Computed values

We ran r2SCAN meta-GGA on CuBe7Zn4 in R3m and found that its volume is 10.1 Å³/atom.
We ran r2SCAN meta-GGA on the (100) face of monoclinic Eu3GaO in P2_1/m (remark: perhaps lowered by a distortion) and found that its surface energy is 0.73 J/m2.
When Cs12Ag5CuSnTa5Te20Se4 in F222 is calculated with r2SCAN+rVV10, the largest atomic moment is 0.37 μB, the magnetisation is 0.00 T and the lead of parallel spins over the best other order is -2 meV per magnetic atom.
We ran r2SCAN meta-GGA on Al5C3N in P63/mmc and found that its bulk modulus is 180 GPa.
When cubic HgAl2S4 in Fd-3m is calculated with r2SCAN meta-GGA, the shear modulus is 35 GPa and the Young's modulus is 93 GPa.
We ran r2SCAN+rVV10 on the (11-20) face of moissanite-6H (SiC) (against: water) and found that its semilocal ionisation energy is 6.18 eV and its semilocal electron affinity is 3.82 eV. Measurements on SiC (6H, P63mc) find an electron affinity of 3.45 eV. Measurements on SiC (cubic, F-43m) find an ionisation energy of 7 eV (photoemission threshold).
When triclinic SnGeO2F4 in P-1 is calculated with HSE06 hybrid DFT, the formation energy is -2.11 eV/atom.
When the (210) face of monoclinic CoNiB2 in P2_1/m is calculated with r2SCAN meta-GGA (remark: on (210), N next to B, H to Co), the barrier to splitting gaseous NH3 in r2SCAN is 0.15 eV, the barrier to splitting adsorbed NH3 in r2SCAN is 1.14 eV and the transition-state energy for splitting NH3 in r2SCAN is 0.15 eV.